1. BiSb3Se2S4 in #6: LDA (remark: doubtful: it includes the strain energy of another functional's geometry) ΔE_mix vs. Cm BiSb3Se6 and Cm BiSb3S6 -9.596 meV atom⁻¹